crystal, symmetry, method, ΔE_mix vs. Cm Pt₂S₂SeTe and Cm Sn₂S₂SeTe [meV atom⁻¹]
monoclinic SnPtS₂SeTe, "Cm, No. 8", HSE06+D3(BJ), -30.60